Relaxed structures from a DFT study of these cases:
- a 2-atom Mg cluster on Si(111), with one CH3 on each top Si atom
- a single Mg adatom on Si(111), with one CH3 on each top Si atom
- a 3-atom Mg cluster on Si(111), with one CH3 on each top Si atom
- a 4-atom Mg cluster on Si(111), with one CH3 on each top Si atom
- a 5-atom Mg cluster on Si(111), with one CH3 on each top Si atom
- a 6-atom Mg cluster on Si(111), with one CH3 on each top Si atom

They can include metastable forms and reference structures, such as a clean host or a free molecule. Learned potentials proposed many of the starting structures, and made any amorphous part.

A slab (C9H36Mg3Si54), relaxed in rev-vdW-DF2 with the first 27 atoms held:
102
Lattice="11.531 0 0 -5.7655 9.9861 0 0 0 29.4" pbc="T T F"
H 1.919 1.111 2
H 5.762 1.111 2
H 9.606 1.111 2
H -0.003 4.44 2
H 3.841 4.44 2
H 7.684 4.44 2
H -1.925 7.769 2
H 1.919 7.769 2
H 5.762 7.769 2
Si 1.919 1.111 3.496
Si 5.762 1.111 3.496
Si 9.606 1.111 3.496
Si -0.003 4.44 3.496
Si 3.841 4.44 3.496
Si 7.684 4.44 3.496
Si -1.925 7.769 3.496
Si 1.919 7.769 3.496
Si 5.762 7.769 3.496
Si 3.841 0.002 4.28
Si 7.684 0.002 4.28
Si 11.528 0.002 4.28
Si 1.919 3.33 4.28
Si 5.762 3.33 4.28
Si 9.606 3.33 4.28
Si -0.003 6.659 4.28
Si 3.841 6.659 4.28
Si 7.684 6.659 4.28
Si 3.84 0.002 6.636
Si 7.683 0.002 6.636
Si 11.528 0.002 6.636
Si 1.919 3.33 6.636
Si 5.762 3.33 6.636
Si 9.606 3.331 6.636
Si -0.004 6.659 6.637
Si 3.84 6.659 6.636
Si 7.684 6.659 6.636
Si -0.003 2.221 7.427
Si 3.841 2.221 7.43
Si 7.683 2.221 7.428
Si -1.925 5.55 7.43
Si 1.918 5.549 7.428
Si 5.762 5.549 7.428
Si -3.847 8.878 7.428
Si -0.004 8.878 7.428
Si 3.84 8.878 7.426
Si -0.002 2.222 9.784
Si 3.841 2.221 9.787
Si 7.683 2.222 9.784
Si 1.919 5.548 9.785
Si 5.762 5.548 9.785
Si -1.925 5.55 9.787
Si -3.847 8.878 9.785
Si -0.004 8.878 9.786
Si 3.84 8.878 9.782
Si 1.919 1.111 10.579
Si 5.763 1.111 10.582
Si 9.606 1.113 10.573
Si -0.004 4.44 10.581
Si 3.84 4.44 10.582
Si 7.684 4.44 10.582
Si -1.926 7.769 10.583
Si 1.918 7.767 10.574
Si 5.761 7.768 10.576
C 1.916 1.109 12.495
C 5.766 1.111 12.498
C 9.605 1.114 12.488
C -0.004 4.44 12.498
C 3.838 4.441 12.498
C 7.682 4.441 12.498
C -1.926 7.77 12.5
C 1.919 7.77 12.49
C 5.759 7.77 12.491
H 2.558 0.309 12.889
H 6.412 0.312 12.891
H 10.239 0.308 12.885
H 0.901 0.95 12.886
H 4.753 0.951 12.894
H 8.589 0.967 12.882
H 2.285 2.066 12.893
H 6.136 2.068 12.891
H 9.986 2.067 12.884
H 0.636 3.638 12.892
H 4.473 3.635 12.893
H 8.321 3.637 12.892
H -1.02 4.285 12.889
H 2.822 4.292 12.889
H 6.666 4.289 12.89
H 0.369 5.396 12.891
H 4.216 5.395 12.892
H 8.057 5.396 12.891
H -1.301 6.957 12.894
H 2.551 6.963 12.888
H 6.403 6.972 12.889
H -2.944 7.636 12.893
H 0.903 7.633 12.888
H 4.745 7.617 12.887
H -1.534 8.719 12.893
H 2.307 8.723 12.88
H 6.13 8.729 12.883
Mg 2.522 9.447 16.201
Mg 5.781 9.739 16.196
Mg 4.125 9.951 19.022

A slab (C9H36Mg4Si54), relaxed in r2SCAN+rVV10 with the first 27 atoms held:
103
Lattice="11.531 0 0 -5.7655 9.9861 0 0 0 29.4" pbc="T T F"
H 1.919 1.111 2
H 5.762 1.111 2
H 9.606 1.111 2
H -0.003 4.44 2
H 3.841 4.44 2
H 7.684 4.44 2
H -1.925 7.769 2
H 1.919 7.769 2
H 5.762 7.769 2
Si 1.919 1.111 3.496
Si 5.762 1.111 3.496
Si 9.606 1.111 3.496
Si -0.003 4.44 3.496
Si 3.841 4.44 3.496
Si 7.684 4.44 3.496
Si -1.925 7.769 3.496
Si 1.919 7.769 3.496
Si 5.762 7.769 3.496
Si 3.841 0.002 4.28
Si 7.684 0.002 4.28
Si 11.528 0.002 4.28
Si 1.919 3.33 4.28
Si 5.762 3.33 4.28
Si 9.606 3.33 4.28
Si -0.003 6.659 4.28
Si 3.841 6.659 4.28
Si 7.684 6.659 4.28
Si 3.841 0 6.627
Si 7.683 0.001 6.627
Si 11.528 0.002 6.629
Si 1.917 3.33 6.628
Si 5.762 3.33 6.627
Si 9.607 3.33 6.628
Si -3.845 6.66 6.627
Si -0.004 6.659 6.627
Si 3.838 6.661 6.627
Si -0.004 2.221 7.415
Si 3.84 2.219 7.409
Si 7.684 2.22 7.41
Si -1.924 5.55 7.412
Si 1.917 5.55 7.411
Si 5.762 5.551 7.403
Si -3.846 8.879 7.413
Si -0.004 8.877 7.415
Si 3.839 8.88 7.413
Si 5.762 5.554 9.748
Si -0.003 2.221 9.766
Si 3.84 2.218 9.757
Si 7.684 2.218 9.758
Si -1.922 5.551 9.761
Si 1.916 5.551 9.76
Si -3.843 8.882 9.762
Si -0.003 8.874 9.766
Si 3.836 8.883 9.763
Si 5.762 1.109 10.545
Si 3.843 4.44 10.531
Si 7.681 4.441 10.534
Si 5.762 7.773 10.537
Si 1.919 1.113 10.557
Si 9.605 1.115 10.559
Si -0.003 4.44 10.556
Si -1.926 7.767 10.559
Si 1.92 7.767 10.558
C 3.843 4.436 12.438
C 7.674 4.445 12.441
C 5.76 7.759 12.445
C 1.921 1.113 12.464
C 5.762 1.119 12.453
C 9.6 1.119 12.465
C -0.003 4.441 12.463
C -1.93 7.761 12.466
C 1.92 7.762 12.465
H 4.749 1.022 12.847
H 6.183 2.054 12.832
H 4.447 3.614 12.829
H 8.275 3.623 12.836
H 2.827 4.319 12.822
H 6.658 4.339 12.83
H 4.247 5.371 12.834
H 8.088 5.379 12.829
H 6.37 6.934 12.821
H 4.747 7.634 12.833
H 2.525 0.291 12.855
H 6.359 0.298 12.854
H 10.204 0.301 12.861
H 0.909 1.001 12.856
H 8.587 1.006 12.856
H 2.329 2.045 12.858
H 10.006 2.054 12.857
H 0.598 3.621 12.86
H -1.016 4.329 12.857
H 0.404 5.374 12.859
H -1.331 6.936 12.857
H 2.522 6.939 12.856
H 0.908 7.647 12.856
H -2.943 7.653 12.856
H -1.518 8.691 12.863
H 2.329 8.693 12.861
H 6.165 8.688 12.852
Mg 5.771 3.125 15.898
Mg 5.691 6.21 15.859
Mg 8.737 4.753 16.012
Mg 2.734 4.615 16.057

A slab (C9H36Mg4Si54), relaxed in r2SCAN+rVV10 with the first 27 atoms held:
103
Lattice="11.531 0 0 -5.7655 9.9861 0 0 0 29.4" pbc="T T F"
H 1.919 1.111 2
H 5.762 1.111 2
H 9.606 1.111 2
H -0.003 4.44 2
H 3.841 4.44 2
H 7.684 4.44 2
H -1.925 7.769 2
H 1.919 7.769 2
H 5.762 7.769 2
Si 1.919 1.111 3.496
Si 5.762 1.111 3.496
Si 9.606 1.111 3.496
Si -0.003 4.44 3.496
Si 3.841 4.44 3.496
Si 7.684 4.44 3.496
Si -1.925 7.769 3.496
Si 1.919 7.769 3.496
Si 5.762 7.769 3.496
Si 3.841 0.002 4.28
Si 7.684 0.002 4.28
Si 11.528 0.002 4.28
Si 1.919 3.33 4.28
Si 5.762 3.33 4.28
Si 9.606 3.33 4.28
Si -0.003 6.659 4.28
Si 3.841 6.659 4.28
Si 7.684 6.659 4.28
Si 3.842 0.002 6.627
Si 7.686 0.003 6.627
Si 11.527 0.002 6.627
Si 1.919 3.331 6.628
Si 5.764 3.33 6.627
Si 9.607 3.33 6.627
Si -0.002 6.658 6.628
Si 3.841 6.659 6.629
Si 7.684 6.657 6.627
Si -0.003 2.221 7.412
Si 3.842 2.222 7.409
Si 7.686 2.221 7.414
Si -1.924 5.548 7.412
Si 1.92 5.55 7.414
Si 5.762 5.548 7.413
Si -3.847 8.877 7.406
Si -0.001 8.878 7.409
Si 3.84 8.878 7.413
Si -0.004 2.223 9.761
Si 3.844 2.222 9.757
Si 7.69 2.223 9.763
Si -1.924 5.547 9.761
Si 1.92 5.549 9.764
Si 5.763 5.545 9.763
Si -3.849 8.876 9.753
Si 0.001 8.878 9.756
Si 3.839 8.879 9.763
Si 1.921 1.11 10.537
Si 5.767 1.112 10.541
Si -1.924 7.77 10.537
Si 5.761 7.766 10.542
Si 9.61 1.111 10.558
Si -0.001 4.441 10.556
Si 3.84 4.438 10.557
Si 7.686 4.441 10.558
Si 1.919 7.768 10.557
C 1.923 1.107 12.445
C 5.755 1.105 12.447
C -1.923 7.767 12.444
C 5.768 7.774 12.449
C 9.611 1.113 12.464
C -0.003 4.441 12.462
C 3.837 4.432 12.464
C 7.684 4.442 12.464
C 1.916 7.769 12.463
H 2.531 0.287 12.835
H 6.362 0.288 12.843
H 0.911 0.993 12.837
H 4.735 0.978 12.821
H 2.33 2.043 12.835
H -1.321 6.941 12.828
H 6.396 6.972 12.843
H -2.936 7.655 12.837
H -1.509 8.698 12.84
H 6.156 8.723 12.827
H 10.227 0.302 12.858
H 8.601 0.986 12.858
H 6.144 2.041 12.852
H 10.007 2.053 12.856
H 0.607 3.625 12.857
H 4.438 3.61 12.856
H 8.299 3.631 12.858
H -1.014 4.32 12.857
H 2.823 4.321 12.855
H 6.672 4.315 12.854
H 0.399 5.376 12.858
H 4.246 5.364 12.86
H 8.079 5.38 12.859
H 2.523 6.952 12.857
H 4.762 7.641 12.851
H 0.904 7.65 12.856
H 2.319 8.704 12.856
Mg -4.178 8.78 15.847
Mg 4.256 0.347 15.882
Mg 1.413 2.145 16.109
Mg -1.349 6.969 16.116

A slab (C9H36Mg4Si54), relaxed in r2SCAN+rVV10 with the first 27 atoms held:
103
Lattice="11.531 0 0 -5.7655 9.9861 0 0 0 29.4" pbc="T T F"
H 1.919 1.111 2
H 5.762 1.111 2
H 9.606 1.111 2
H -0.003 4.44 2
H 3.841 4.44 2
H 7.684 4.44 2
H -1.925 7.769 2
H 1.919 7.769 2
H 5.762 7.769 2
Si 1.919 1.111 3.496
Si 5.762 1.111 3.496
Si 9.606 1.111 3.496
Si -0.003 4.44 3.496
Si 3.841 4.44 3.496
Si 7.684 4.44 3.496
Si -1.925 7.769 3.496
Si 1.919 7.769 3.496
Si 5.762 7.769 3.496
Si 3.841 0.002 4.28
Si 7.684 0.002 4.28
Si 11.528 0.002 4.28
Si 1.919 3.33 4.28
Si 5.762 3.33 4.28
Si 9.606 3.33 4.28
Si -0.003 6.659 4.28
Si 3.841 6.659 4.28
Si 7.684 6.659 4.28
Si 3.842 0.001 6.627
Si 7.685 0.001 6.628
Si 11.528 0.001 6.627
Si 1.919 3.33 6.627
Si 5.764 3.33 6.626
Si 9.605 3.33 6.626
Si -0.002 6.658 6.628
Si 3.841 6.658 6.628
Si 7.685 6.657 6.626
Si -0.004 2.221 7.406
Si 3.843 2.221 7.405
Si 7.685 2.22 7.412
Si -1.924 5.548 7.411
Si 1.92 5.548 7.411
Si 5.763 5.548 7.411
Si -3.846 8.875 7.405
Si -0.002 8.877 7.41
Si 3.841 8.877 7.411
Si -0.003 2.221 9.752
Si 3.845 2.221 9.752
Si 7.688 2.22 9.762
Si -1.922 5.548 9.761
Si 1.921 5.548 9.761
Si 5.764 5.548 9.761
Si -3.844 8.874 9.752
Si 0 8.877 9.759
Si 3.842 8.877 9.76
Si 1.921 1.11 10.524
Si 5.765 1.11 10.546
Si 9.61 1.11 10.549
Si 0 4.438 10.549
Si 3.842 4.437 10.549
Si -1.922 7.768 10.547
Si 5.765 7.768 10.545
Si 7.687 4.439 10.55
Si 1.921 7.767 10.55
C 1.919 1.111 12.426
C 5.756 1.109 12.453
C 9.613 1.113 12.456
C -0.001 4.433 12.456
C 3.841 4.431 12.456
C 7.684 4.439 12.458
C -1.93 7.769 12.453
C 1.92 7.768 12.457
C 5.768 7.771 12.452
H 2.529 0.298 12.825
H 6.358 0.289 12.85
H 0.908 0.986 12.82
H 4.738 0.991 12.834
H 8.601 0.999 12.848
H 2.315 2.048 12.823
H 6.157 2.044 12.848
H 10.019 2.05 12.843
H 0.601 3.61 12.846
H 4.445 3.609 12.844
H 8.285 3.616 12.85
H -1.016 4.321 12.844
H 2.828 4.313 12.847
H 6.669 4.328 12.845
H 2.522 6.946 12.849
H -1.324 6.952 12.85
H 6.379 6.955 12.843
H -2.946 7.649 12.835
H 0.907 7.658 12.846
H 4.757 7.653 12.847
H 2.331 8.7 12.848
H 6.171 8.709 12.84
H 10.221 0.297 12.851
H 0.408 5.364 12.851
H 4.247 5.363 12.852
H 8.093 5.371 12.85
H -1.534 8.705 12.851
Mg -4.062 8.93 16.111
Mg 3.596 1.323 16.154
Mg 0.591 1.768 16.257
Mg 2.035 0.579 18.666

A slab (C9H36Mg4Si54), relaxed in r2SCAN+rVV10 with the first 27 atoms held:
103
Lattice="11.531 0 0 -5.7655 9.9861 0 0 0 29.4" pbc="T T F"
H 1.919 1.111 2
H 5.762 1.111 2
H 9.606 1.111 2
H -0.003 4.44 2
H 3.841 4.44 2
H 7.684 4.44 2
H -1.925 7.769 2
H 1.919 7.769 2
H 5.762 7.769 2
Si 1.919 1.111 3.496
Si 5.762 1.111 3.496
Si 9.606 1.111 3.496
Si -0.003 4.44 3.496
Si 3.841 4.44 3.496
Si 7.684 4.44 3.496
Si -1.925 7.769 3.496
Si 1.919 7.769 3.496
Si 5.762 7.769 3.496
Si 3.841 0.002 4.28
Si 7.684 0.002 4.28
Si 11.528 0.002 4.28
Si 1.919 3.33 4.28
Si 5.762 3.33 4.28
Si 9.606 3.33 4.28
Si -0.003 6.659 4.28
Si 3.841 6.659 4.28
Si 7.684 6.659 4.28
Si 3.84 0 6.628
Si 7.683 0.002 6.629
Si 11.527 0.002 6.63
Si 1.918 3.33 6.628
Si 5.762 3.33 6.628
Si 9.605 3.33 6.629
Si -3.846 6.66 6.628
Si -0.005 6.66 6.628
Si 3.84 6.66 6.628
Si -0.004 2.221 7.413
Si 3.839 2.219 7.408
Si 7.683 2.221 7.413
Si -1.926 5.55 7.414
Si 1.916 5.551 7.407
Si 5.763 5.551 7.408
Si -3.848 8.878 7.414
Si -0.004 8.879 7.414
Si 3.84 8.879 7.413
Si -0.005 2.221 9.764
Si 3.839 2.218 9.755
Si 7.683 2.222 9.764
Si -1.926 5.55 9.765
Si 1.914 5.552 9.755
Si 5.764 5.552 9.755
Si -3.848 8.879 9.765
Si -0.004 8.879 9.765
Si 3.839 8.88 9.764
Si 3.839 4.441 10.526
Si 1.918 1.113 10.552
Si 5.76 1.113 10.551
Si 9.604 1.112 10.554
Si -0.003 4.441 10.552
Si 7.682 4.441 10.552
Si -1.926 7.769 10.553
Si 1.918 7.768 10.552
Si 5.76 7.769 10.551
C 3.836 4.44 12.427
C 1.92 1.114 12.459
C 5.753 1.116 12.458
C 9.604 1.113 12.459
C 0.001 4.444 12.459
C 7.676 4.442 12.459
C -1.927 7.768 12.46
C 1.917 7.764 12.459
C 5.759 7.761 12.458
H 2.532 0.299 12.849
H 4.739 0.982 12.841
H 8.594 0.977 12.85
H 2.321 2.052 12.849
H 9.99 2.056 12.85
H 4.462 3.64 12.825
H 2.828 4.297 12.821
H 6.662 4.321 12.846
H 0.412 5.379 12.844
H 4.215 5.384 12.825
H 8.075 5.38 12.85
H 2.528 6.948 12.849
H 6.376 6.947 12.844
H 0.904 7.642 12.848
H 4.749 7.629 12.85
H 6.371 0.308 12.855
H 10.226 0.307 12.852
H 0.909 0.993 12.852
H 6.138 2.058 12.852
H 0.607 3.625 12.852
H 8.285 3.627 12.854
H -1.01 4.333 12.854
H -1.308 6.958 12.85
H -2.938 7.636 12.85
H -1.535 8.709 12.852
H 2.317 8.7 12.854
H 6.153 8.699 12.855
Mg 3.899 2.647 16.173
Mg 2.292 5.242 16.185
Mg 5.343 5.336 16.173
Mg 3.854 4.403 18.688

A slab (C9H36Mg4Si54), relaxed in PBEsol with the first 27 atoms held:
103
Lattice="11.531 0 0 -5.7655 9.9861 0 0 0 29.4" pbc="T T F"
H 1.919 1.111 2
H 5.762 1.111 2
H 9.606 1.111 2
H -0.003 4.44 2
H 3.841 4.44 2
H 7.684 4.44 2
H -1.925 7.769 2
H 1.919 7.769 2
H 5.762 7.769 2
Si 1.919 1.111 3.496
Si 5.762 1.111 3.496
Si 9.606 1.111 3.496
Si -0.003 4.44 3.496
Si 3.841 4.44 3.496
Si 7.684 4.44 3.496
Si -1.925 7.769 3.496
Si 1.919 7.769 3.496
Si 5.762 7.769 3.496
Si 3.841 0.002 4.28
Si 7.684 0.002 4.28
Si 11.528 0.002 4.28
Si 1.919 3.33 4.28
Si 5.762 3.33 4.28
Si 9.606 3.33 4.28
Si -0.003 6.659 4.28
Si 3.841 6.659 4.28
Si 7.684 6.659 4.28
Si 3.841 0.002 6.625
Si 7.685 0.002 6.625
Si 11.527 0.002 6.625
Si 1.919 3.331 6.625
Si 5.763 3.33 6.625
Si 9.607 3.33 6.624
Si -0.003 6.658 6.625
Si 3.84 6.659 6.626
Si 7.684 6.658 6.625
Si -0.003 2.221 7.407
Si 3.841 2.221 7.404
Si 7.686 2.221 7.406
Si -1.925 5.549 7.406
Si 1.919 5.549 7.408
Si 5.762 5.548 7.406
Si -3.847 8.878 7.402
Si -0.002 8.878 7.404
Si 3.84 8.879 7.406
Si 3.842 2.222 9.749
Si -3.848 8.877 9.747
Si -0.001 8.878 9.749
Si -0.003 2.223 9.754
Si 7.689 2.223 9.754
Si -1.923 5.548 9.754
Si 1.919 5.549 9.756
Si 5.762 5.546 9.754
Si 3.838 8.879 9.754
Si 1.921 1.11 10.532
Si 5.766 1.112 10.531
Si 9.609 1.111 10.545
Si -0.002 4.441 10.547
Si 3.839 4.438 10.544
Si 7.685 4.442 10.545
Si -1.925 7.77 10.532
Si 1.918 7.768 10.544
Si 5.76 7.767 10.533
C 1.922 1.109 12.44
C 5.755 1.106 12.438
C -1.923 7.767 12.44
C 1.917 7.77 12.45
C 5.767 7.774 12.44
C 9.61 1.113 12.45
C -0.005 4.442 12.452
C 3.837 4.434 12.45
C 7.683 4.441 12.45
H 2.566 0.304 12.834
H 6.398 0.304 12.835
H 10.262 0.318 12.846
H 4.731 0.939 12.814
H 8.595 0.947 12.844
H 0.904 0.955 12.833
H 2.297 2.069 12.831
H 6.113 2.066 12.843
H 9.974 2.076 12.843
H 4.476 3.628 12.844
H 8.335 3.645 12.844
H -1.02 4.281 12.847
H 2.819 4.282 12.843
H 6.667 4.274 12.841
H 0.364 5.401 12.849
H 4.214 5.39 12.847
H 8.046 5.403 12.847
H -1.283 6.957 12.826
H 2.562 6.969 12.844
H 6.432 6.988 12.834
H -2.941 7.614 12.835
H 0.901 7.611 12.846
H 4.757 7.601 12.843
H -1.543 8.722 12.838
H 2.288 8.729 12.843
H 6.123 8.746 12.821
H 0.642 3.643 12.852
Mg -4.173 8.779 15.722
Mg 4.256 0.346 15.773
Mg 1.421 2.13 16.028
Mg -1.354 6.984 16.043

A slab (C9H36Mg4Si54), relaxed in rev-vdW-DF2 with the first 27 atoms held:
103
Lattice="11.531 0 0 -5.7655 9.9861 0 0 0 29.4" pbc="T T F"
H 1.919 1.111 2
H 5.762 1.111 2
H 9.606 1.111 2
H -0.003 4.44 2
H 3.841 4.44 2
H 7.684 4.44 2
H -1.925 7.769 2
H 1.919 7.769 2
H 5.762 7.769 2
Si 1.919 1.111 3.496
Si 5.762 1.111 3.496
Si 9.606 1.111 3.496
Si -0.003 4.44 3.496
Si 3.841 4.44 3.496
Si 7.684 4.44 3.496
Si -1.925 7.769 3.496
Si 1.919 7.769 3.496
Si 5.762 7.769 3.496
Si 3.841 0.002 4.28
Si 7.684 0.002 4.28
Si 11.528 0.002 4.28
Si 1.919 3.33 4.28
Si 5.762 3.33 4.28
Si 9.606 3.33 4.28
Si -0.003 6.659 4.28
Si 3.841 6.659 4.28
Si 7.684 6.659 4.28
Si 3.841 0.002 6.636
Si 7.684 0.003 6.636
Si 11.527 0.002 6.636
Si 1.918 3.331 6.637
Si 5.763 3.33 6.636
Si 9.606 3.33 6.635
Si -0.003 6.658 6.637
Si 3.84 6.659 6.637
Si 7.684 6.657 6.636
Si -0.004 2.221 7.429
Si 3.841 2.222 7.426
Si 7.685 2.221 7.43
Si -1.925 5.548 7.429
Si 1.919 5.55 7.431
Si 5.762 5.548 7.43
Si -3.848 8.878 7.424
Si -0.002 8.878 7.426
Si 3.839 8.879 7.429
Si -0.005 2.222 9.786
Si 3.841 2.222 9.782
Si 7.688 2.223 9.788
Si -1.925 5.547 9.786
Si 1.918 5.549 9.789
Si 5.761 5.546 9.787
Si -3.85 8.877 9.779
Si -0.001 8.878 9.782
Si 3.837 8.879 9.787
Si 1.919 1.11 10.569
Si 5.764 1.112 10.571
Si 9.607 1.111 10.587
Si -0.003 4.44 10.585
Si 3.839 4.438 10.586
Si 7.684 4.441 10.587
Si -1.926 7.77 10.569
Si 1.917 7.768 10.586
Si 5.759 7.767 10.573
C 1.92 1.108 12.485
C 5.757 1.107 12.487
C 9.609 1.112 12.503
C -0.005 4.441 12.5
C 3.837 4.433 12.503
C 7.683 4.442 12.503
C -1.926 7.77 12.484
C 1.915 7.769 12.502
C 5.764 7.771 12.488
H 2.55 0.295 12.878
H 6.387 0.297 12.884
H 10.244 0.306 12.899
H 0.902 0.97 12.879
H 4.736 0.959 12.869
H 8.594 0.966 12.9
H 2.308 2.059 12.878
H 6.133 2.058 12.891
H 9.99 2.065 12.898
H 0.626 3.633 12.899
H 4.463 3.619 12.897
H 8.318 3.637 12.9
H -1.021 4.298 12.897
H 2.82 4.296 12.898
H 6.667 4.295 12.898
H 0.379 5.392 12.897
H 4.228 5.381 12.901
H 8.063 5.395 12.899
H -1.298 6.956 12.876
H 2.546 6.96 12.898
H 6.411 6.974 12.883
H -2.944 7.631 12.879
H 0.899 7.627 12.898
H 4.753 7.616 12.892
H -1.535 8.72 12.879
H 2.3 8.721 12.898
H 6.137 8.731 12.874
Mg 4.283 0.364 15.994
Mg -4.195 8.757 15.96
Mg 1.361 2.214 16.241
Mg -1.286 6.896 16.256

A slab (C9H36Mg4Si54), relaxed in PBEsol with the first 27 atoms held:
103
Lattice="11.531 0 0 -5.7655 9.9861 0 0 0 29.4" pbc="T T F"
H 1.919 1.111 2
H 5.762 1.111 2
H 9.606 1.111 2
H -0.003 4.44 2
H 3.841 4.44 2
H 7.684 4.44 2
H -1.925 7.769 2
H 1.919 7.769 2
H 5.762 7.769 2
Si 1.919 1.111 3.496
Si 5.762 1.111 3.496
Si 9.606 1.111 3.496
Si -0.003 4.44 3.496
Si 3.841 4.44 3.496
Si 7.684 4.44 3.496
Si -1.925 7.769 3.496
Si 1.919 7.769 3.496
Si 5.762 7.769 3.496
Si 3.841 0.002 4.28
Si 7.684 0.002 4.28
Si 11.528 0.002 4.28
Si 1.919 3.33 4.28
Si 5.762 3.33 4.28
Si 9.606 3.33 4.28
Si -0.003 6.659 4.28
Si 3.841 6.659 4.28
Si 7.684 6.659 4.28
Si 3.842 0.001 6.623
Si 7.685 0.001 6.624
Si 11.528 0.001 6.623
Si 1.919 3.33 6.623
Si 5.764 3.33 6.623
Si 9.605 3.33 6.623
Si -0.002 6.658 6.624
Si 3.841 6.658 6.625
Si 7.685 6.657 6.623
Si -0.004 2.221 7.399
Si 3.843 2.221 7.399
Si 7.685 2.22 7.405
Si -1.924 5.548 7.405
Si 1.92 5.548 7.405
Si 5.763 5.548 7.405
Si -3.846 8.875 7.399
Si -0.002 8.877 7.404
Si 3.841 8.877 7.404
Si -0.003 2.221 9.744
Si 3.845 2.221 9.743
Si -3.844 8.874 9.743
Si 7.688 2.22 9.753
Si -1.922 5.548 9.752
Si 1.921 5.548 9.752
Si 5.764 5.548 9.752
Si 0 8.877 9.751
Si 3.842 8.877 9.751
Si 1.921 1.11 10.514
Si 5.765 1.11 10.536
Si 9.61 1.11 10.539
Si 0 4.438 10.539
Si 3.842 4.437 10.539
Si 7.687 4.439 10.54
Si -1.922 7.768 10.536
Si 1.921 7.767 10.54
Si 5.765 7.768 10.535
C 1.919 1.111 12.415
C 5.756 1.109 12.443
C 9.613 1.113 12.445
C -0.001 4.433 12.445
C 3.841 4.431 12.445
C 7.684 4.439 12.447
C -1.93 7.769 12.443
C 1.92 7.768 12.446
C 5.768 7.771 12.442
H 2.567 0.315 12.816
H 6.396 0.306 12.841
H 10.258 0.314 12.842
H 0.904 0.945 12.811
H 4.734 0.95 12.825
H 8.596 0.958 12.839
H 2.282 2.072 12.814
H 6.123 2.069 12.839
H 9.986 2.075 12.834
H 0.638 3.626 12.837
H 4.483 3.625 12.835
H 8.323 3.633 12.841
H -1.02 4.28 12.835
H 2.824 4.272 12.838
H 6.665 4.287 12.836
H 0.375 5.389 12.842
H 4.214 5.388 12.843
H 8.06 5.396 12.841
H -1.286 6.968 12.841
H 2.559 6.962 12.84
H 6.417 6.971 12.834
H -2.95 7.608 12.826
H 0.902 7.617 12.837
H 4.753 7.612 12.838
H -1.567 8.729 12.842
H 2.297 8.725 12.839
H 6.138 8.734 12.831
Mg 3.596 1.323 16.144
Mg -4.062 8.93 16.102
Mg 0.591 1.768 16.247
Mg 2.035 0.579 18.657

A slab (C9H36Mg4Si54), relaxed in rev-vdW-DF2 with the first 27 atoms held:
103
Lattice="11.531 0 0 -5.7655 9.9861 0 0 0 29.4" pbc="T T F"
H 1.919 1.111 2
H 5.762 1.111 2
H 9.606 1.111 2
H -0.003 4.44 2
H 3.841 4.44 2
H 7.684 4.44 2
H -1.925 7.769 2
H 1.919 7.769 2
H 5.762 7.769 2
Si 1.919 1.111 3.496
Si 5.762 1.111 3.496
Si 9.606 1.111 3.496
Si -0.003 4.44 3.496
Si 3.841 4.44 3.496
Si 7.684 4.44 3.496
Si -1.925 7.769 3.496
Si 1.919 7.769 3.496
Si 5.762 7.769 3.496
Si 3.841 0.002 4.28
Si 7.684 0.002 4.28
Si 11.528 0.002 4.28
Si 1.919 3.33 4.28
Si 5.762 3.33 4.28
Si 9.606 3.33 4.28
Si -0.003 6.659 4.28
Si 3.841 6.659 4.28
Si 7.684 6.659 4.28
Si 3.841 0.002 6.637
Si 7.684 0.002 6.637
Si 11.527 0.002 6.637
Si 1.919 3.331 6.637
Si 5.763 3.331 6.636
Si 9.605 3.331 6.636
Si -0.003 6.659 6.637
Si 3.841 6.659 6.638
Si 7.684 6.658 6.636
Si -0.005 2.222 7.426
Si 3.842 2.222 7.426
Si 7.684 2.221 7.431
Si -1.925 5.55 7.431
Si 5.762 5.549 7.43
Si 1.918 5.55 7.431
Si -3.847 8.877 7.425
Si -0.003 8.878 7.429
Si 3.84 8.879 7.43
Si -0.006 2.223 9.781
Si 3.843 2.223 9.781
Si 7.685 2.221 9.789
Si -1.925 5.549 9.789
Si 5.761 5.549 9.788
Si 1.918 5.55 9.789
Si -3.847 8.876 9.781
Si -0.003 8.878 9.787
Si 3.839 8.878 9.787
Si 1.918 1.112 10.561
Si 5.762 1.111 10.58
Si 9.607 1.111 10.582
Si -0.003 4.44 10.583
Si 3.839 4.44 10.584
Si 7.684 4.44 10.585
Si -1.925 7.77 10.58
Si 1.918 7.769 10.585
Si 5.762 7.769 10.579
C 1.916 1.112 12.473
C 5.756 1.11 12.497
C 9.609 1.113 12.499
C -0.004 4.437 12.5
C 3.838 4.435 12.5
C 7.682 4.44 12.502
C -1.93 7.771 12.497
C 1.918 7.77 12.502
C 5.762 7.771 12.496
H 2.552 0.31 12.873
H 6.386 0.3 12.894
H 10.241 0.305 12.895
H 0.901 0.961 12.868
H 4.737 0.967 12.886
H 8.593 0.972 12.896
H 2.291 2.067 12.87
H 6.139 2.062 12.893
H 9.995 2.066 12.89
H 0.625 3.624 12.893
H 4.469 3.623 12.892
H 8.309 3.627 12.896
H -1.021 4.298 12.894
H 2.822 4.293 12.894
H 6.664 4.302 12.895
H 0.385 5.387 12.895
H 4.225 5.385 12.896
H 8.071 5.389 12.896
H -1.298 6.964 12.895
H 2.545 6.958 12.896
H 6.396 6.963 12.889
H -2.948 7.626 12.886
H 0.9 7.633 12.895
H 4.747 7.628 12.893
H -1.551 8.723 12.893
H 2.308 8.72 12.895
H 6.147 8.724 12.887
Mg 3.645 1.391 16.243
Mg -4.035 8.934 16.179
Mg 0.569 1.826 16.253
Mg 1.985 0.653 18.773
